Simulation summary

At the RPBE level, HfGeSi2O8 (space group Immm) (on the lattice of HfSnSi2O8) shows a mean electron mass of 0.26 m_e.
At the DFT (PBE) level, Ta2YLaO8 (space group P2, #3) (ε_[010] = +0.5%, uniaxial) shows a mean electron mass of 1.82 m_e.
According to DFT (PBEsol), LiSbS2 (space group P3m1) has a mean electron mass of 0.85 m_e.
At the DFT (PBEsol) level, ordered LiTa0.5Nb0.5O3 (space group R3, #146) (remark: doubtful) shows a mean electron mass of 1.20 m_e.